DFT results

| crystal | space group | method | theoretical band gap [eV] |
|---|---|---|---|
| orthorhombic MgCdSSe | Pmm2 | WC | 1.47 |